DFT results

Q: What does DFT-HSE06 give for HfTiO$_4$ (hafnium titanate) (P2$_1$/c)?
A: The calculated E$_{gap}$ is 4.62 eV.
Measurements on HfTiO4 (orthorhombic, Pbcn) find an optical gap of 3.42 eV (film, as deposited, indirect allowed transition, XPS Hf:Ti 0.48:0.52, optical absorption).

Task: estimate the DFT-r2SCAN result for As$_4$SiSnSr$_2$ (C2/c).
Answer: formation enthalpy -0.74 eV atom⁻¹

Task: estimate the DFT-r2SCAN result for Ba$_2$CsHf$_2$O$_{12}$RbTa$_2$ (Cmcm).
Answer: volume 14.8 Å^3/atom

Task: estimate the DFT-r2SCAN result for Ba$_4$Hf$_2$O$_{11}$Sc$_2$ (C2).
Answer: volume 15.4 Å^3/atom